Q: What does rVV10 give for monoclinic HgCd3SSe2Te [Cm] (remark: doubtful: it includes the strain energy of another functional's geometry)?
A: The energy of mixing from Cd4SSe2Te and Hg4SSe2Te in the I-42m structure is 2.514 meV/atom.